Calculated properties

transition-state theory on r²SCAN+rVV10 predicts that the reaction Si-O + HCl → Si-Cl + H-O of one molecule with one Si-O bond in SiO2 (amorphous, low density) (at one 1.64 Å bond picked for a low product, with the attacked Si bonded to 4 O, and the leaving O to 2 Si at an angle of 134° to the bond) (remark: not checked against measurements; the glass is a bond-switching model; may be several orders of magnitude too high; rough, as the saddle's unstable mode wasn't resolved; no tunnelling or back reaction) has a log10 of the rate constant in s⁻¹ (once the molecule is beside the bond, 25 °C) of -10.1 and a log10 of the rate per bond in s⁻¹ (in equilibrium with the gas at 1 bar, 25 °C) of -11.7. RPBE on r²SCAN geometries gives an Au interstitial in ZrC (zirconium carbide) in Fm-3m (remark: not checked against measurements; it pushes an atom of C off its site) a solution energy (against bulk Au) of 6.40 eV. DD-r²SCAN predicts that the O-Ga pair (O_i–Ga_Zn) in InGaZnO4 (IGZO) in P2/m (with its cations ordered, net spin 0 μB at charge +1 and 1 μB at charge 0, in a metastable form at charge +1) (remark: a lower electronic state was found; one charge is never the lowest (negative U); the pair isn't bound at some charges; such values missed their lab check) has a relaxation energy (charge +1, from the geometry of charge 0) of 2.97 eV. PBEsol gives co-substituted antipolar Pbca-Hf0.5Zr0.5O2 with Y at a cation fraction of 3.12% and H at an anion fraction of 1.56% (stress-free, one quasi-random Zr16Hf15YO63H cell) (remark: not checked against measurements) a shortest edge of the pseudocubic cell of 5.014 Å, a middle edge of the pseudocubic cell of 5.069 Å and a longest edge of the pseudocubic cell of 5.236 Å. RPBE on rescaled r²SCAN geometries predicts that a freestanding 1.18-nm-thick (001)-oriented thin film of W2N (ditungsten nitride) in I4_1/amd (18 atomic layers, both faces W-terminated and cut 0.14 Å above the next N layer, 300 K, current along the less conductive in-plane <100> axis) (remark: not checked against measurements) has a ballistic conductance per width of 8.67 G₀/nm, a ballistic conductance per cross-sectional area of 0.565 ×10¹⁵ S/m², a ratio to the bulk's ballistic conductance per area of 0.640 and a ratio to the bulk's conductivity (at the same constant relaxation time) of 0.449. r²SCAN-D4//ωB97X-D3(BJ) predicts that the gas-phase ligand exchange Ni(dmap)2 + Si2H6 → NiH(dmap) + CH3N(CH3)CH2CH(CH3)OSiH2SiH3 (dmap: 1-dimethylamino-2-propoxide) (remark: not checked against measurements) has a transition-state enthalpy at 298 K (relative to the separated reactants, triplet path, step 2 of 2) of 12.6 kJ/mol. RPBE at r²SCAN's lattice gives a native C interstitial in diamond (carbon) (charge +1, D2 but nearly D2d symmetry, local vibrational mode: the 2nd highest of 2) a harmonic wavenumber of 1517 cm-1. binary-encounter-Bethe (BEB) theory on G0W0 levels//ωB97X-D3(BJ) gives gaseous WEtF5 (name: ethylpentafluorotungsten) (remark: not checked against measurements) an electron-impact ionization rate coefficient (Maxwellian electrons, kT = 2 eV) of 9e-17 m³/s, an electron-impact ionization rate coefficient (Maxwellian electrons, kT = 3 eV) of 1.1e-15 m³/s, an electron-impact ionization rate coefficient (Maxwellian electrons, kT = 5 eV) of 1.1e-14 m³/s and an electron-impact ionization rate coefficient (Maxwellian electrons, kT = 10 eV) of 7.6e-14 m³/s. PW6B95-D3(BJ)//ωB97X-D3(BJ) predicts that the gas-phase ligand exchange Rh(hfac)(CO)2 + SiH(CH3)3 → RhH(CO)2 + Si(CH3)3(OC(CF3)(CHC(CF3)(O))) (hfac: hexafluoroacetylacetonate) (remark: not checked against measurements) has an activation enthalpy at 298 K (from separated reactants, singlet path) of 91.4 kJ/mol. optB86b-vdW on r²SCAN geometries gives Zn diffusing by the vacancy mechanism in WC (tungsten carbide) in P-6m2 (on W's site, paired with a vacancy of W) (remark: the same calculation in r2SCAN missed its lab check) an activation energy of diffusion at a fixed vacancy concentration of 2.62 eV. r2SCAN predicts that an O atom (bonded to 1 Ga and 3 Zn; to 1 In, 1 Ga and 2 Zn without the defect; 3.68 Å from the defect) at interstitial H (charge -1; as a hydroxyl; nearest metals Zn at 2.7 Å, Ga at 2.7 Å, Ga at 2.9 Å, In at 2.9 Å and Ga at 3.2 Å) in amorphous In-Ga-Zn oxide (In:Ga:Zn = 1:3:2) (remark: not checked against measurements; a learned potential made the glass; metals trap two of the electrons, and in HSE06 such forms are almost never as stable as charge +1; without the cell's charged background, about 0.2 eV higher per unit of positive charge; with the core hole its sign may differ) has an initial-state O 1s binding-energy shift (relative to its element's mean in the defect-free film) of -0.03 eV and an initial-state O 1s binding-energy shift (relative to the same atom without the defect) of 0.18 eV. r²SCAN on HSE06 geometries gives the H-La pair (H_i–La_Zr) in ZrSiO4 (zirconium silicate) in I4_1/amd (charge -1, spin 1/2, about C1 symmetry, nucleus: O with 1 Si at 1.61 Å and 2 Zr at 2.20 to 2.22 Å, 2.22 Å from the atom with the most spin) (remark: this charge is never the stable one; in a test radical the isotropic part was over 25% off the all-electron value) an isotropic ¹⁷O hyperfine coupling a of 2.28 MHz and an axial ¹⁷O hyperfine coupling b (A∥ = a + 2b) of -0.95 MHz. harmonic transition-state theory on rev-vdW-DF2 gives the reaction Co(iPr-amd)2* → Co(iPr-amd)* + iPr-amd* on Si-terminated CoSi2(111) precovered with 5.4 Cl per nm² (1.49 nm² cell, iPr-amd: N,N'-diisopropylacetamidinate) (remark: this method missed its lab check on clean surfaces' barriers; a lower path may have been missed; may be too fast, as any rise to the separated fragments isn't counted) a log10 of the reaction probability per collision from the gas (300 °C, if the layer doesn't block it) of -10.2. r²SCAN+rVV10 on rev-vdW-DF2 geometries gives an ordered monolayer of the sulfonic acid C4H10O3S (R-SO3H → RSO3* + H*, R = butyl, H* on a surface anion) on clean wurtzite ZnO(10-10) (2.39 molecules per nm², 2 per cell) (remark: not checked against measurements) a reaction energy per molecule (from the uncoated surface and the gas, negative if favourable) of -3.29 eV. RPBE//rev-vdW-DF2 gives the reaction Mo(N(CH3)2)4* + O* → Mo(CH3NCH2)(N(CH3)2)3* + OH* on Mo(321) precovered with 10.8 O per nm² (1.67 nm² cell) (remark: the layer rearranges into a higher form than its reference, and a lower one may exist; the clean surface's cell may differ in width) an energy of the transition state less that on the clean surface, both relative to the gas of 2.48 eV. ωB97X-D3(BJ) gives the transition state of the gas-phase protolysis Ru(Me-amd)2(CO)2 + HCOOH → Ru(Me-amd)(HCOO)(CO)2 + HMe-amd (singlet path; HMe-amd: N,N'-dimethylacetamidine, Me-amd: N,N'-dimethylacetamidinate) a Ru-N distance (breaking bond) of 2.10 Å, a Ru-N Mayer bond order (breaking bond) of 0.63, a H-O distance (breaking bond) of 1.52 Å, a H-O Mayer bond order (breaking bond) of 0.34, a Ru-O distance (forming bond) of 2.98 Å and a Ru-O Mayer bond order (forming bond) of 0.11. r2SCAN gives an O atom (bonded to 3 Ga; 3.87 Å from the defect) at interstitial H (charge -1; as H on metal; nearest metals Ga at 1.5 Å, Ga at 2.7 Å, Ga at 2.8 Å, Ga at 2.9 Å and Ga at 3.1 Å) in indium gallium oxide (amorphous, 1 In per 5 Ga) (remark: not checked against measurements; a learned potential made the glass; usually not the lowest form at this charge; without the cell's charged background, about 0.2 eV higher per unit of positive charge; with the core hole its sign may differ) an initial-state O 1s binding-energy shift (relative to its element's mean in the defect-free film) of -0.45 eV and an initial-state O 1s binding-energy shift (relative to the same atom without the defect) of -0.45 eV. r²SCAN on HSE06 geometries predicts that a substitutional Hf impurity at the Y site in cubic yttrium oxide (charge 0, spin 1/2, on the Y site with 6 O at a mean 2.28 Å, about C1 symmetry, nucleus: O with 1 Hf at 2.06 Å and 3 Y at 2.30 to 2.37 Å, 2.37 Å from the atom with the most spin) (remark: in a test radical the isotropic part was over 25% off the all-electron value) has an isotropic ¹⁷O hyperfine coupling a of -18.8 MHz and an axial ¹⁷O hyperfine coupling b (A∥ = a + 2b) of -3.02 MHz. rev-vdW-DF2 gives the reaction Co(iPr-amd)2(g) + 9/5 SiH(CH3)3(g) → Co(s) + 9/5 Si(CH3)3(N(C(CH3)(NCH(CH3)2))(CH(CH3)2))(g) + 2/5 HCN(g) + 6/5 CH4(g) (iPr-amd: N,N'-diisopropylacetamidinate) (remark: this method missed its lab check, putting depositions too far uphill) an electronic reaction energy of -2.14 eV, a reaction free energy with each gas at 1 bar (200 °C) of -2.40 eV, a reaction free energy with each gas at 1 bar (300 °C) of -2.47 eV and a reaction free energy with each gas at 1 bar (400 °C) of -2.54 eV. r²SCAN on HSE06 geometries gives Ga on Mg's site next to N on O's site in MgO in Fm-3m (charge -1, spin 1/2, about C4v symmetry, nucleus: Ga with 1 N at 1.90 Å and 4 O at 2.22 Å, part of the defect and with the most spin) (remark: this charge is never the stable one; the isotropic part lacks core polarization; in a test radical the isotropic part was over 25% off the all-electron value) an isotropic ⁶⁹Ga hyperfine coupling a of 6114 MHz and an axial ⁶⁹Ga hyperfine coupling b (A∥ = a + 2b) of 50.1 MHz. ωB97X-D3(BJ) predicts that the homogeneous gas reaction in which RhCl3 oxidatively adds Cl2 to afford RhCl5 (remark: a ground state's spin is unsure) has an activation entropy at 298 K and 1 bar (from separated reactants, triplet path) of -143.4 J/(mol K) and a zero-point contribution to the activation enthalpy (from separated reactants, triplet path) of 1.8 kJ/mol. r²SCAN+rVV10 gives an isolated Rh adatom on F-passivated Si(111) with one F per top-layer Si atom (remark: this method missed its lab check on barriers; the adatom is metastable, as it's lower once it enters or rearranges the surface; it may sink or react before it hops; it lies within the top layers, so is no ordinary adatom; the saddle lies beneath the surface; may depend on the cell and k-mesh; an idealized termination) a hopping diffusion barrier in the easiest direction of 0.320 eV. r²SCAN ΔSCF gives a hydroxyl's O at an O vacancy holding two H (charge +2) in indium zinc oxide (amorphous, 5 In per 1 Zn) (remark: a learned potential made the glass; some sites include a lasting rearrangement of the glass) a scatter (1σ) of the core-level O 1s binding-energy shift (over 7 sites) of 0.28 eV. r2SCAN predicts that an O atom (bonded to 1 Ga and 3 Zn; 2.88 Å from the defect) at interstitial H (charge -1; as a hydroxyl; nearest metals Zn at 2.2 Å, Zn at 2.3 Å, Ga at 2.4 Å, Ga at 2.5 Å and Zn at 2.6 Å) in gallium zinc oxide (amorphous, 1 Ga per 1 Zn) (remark: not checked against measurements; a learned potential made the glass; metals trap two of the electrons; includes a lasting rearrangement of the glass; without the cell's charged background, about 0.2 eV higher per unit of positive charge; with the core hole its sign may differ) has an initial-state O 1s binding-energy shift (relative to its element's mean in the defect-free film) of 0.01 eV and an initial-state O 1s binding-energy shift (relative to the same atom without the defect) of -0.29 eV.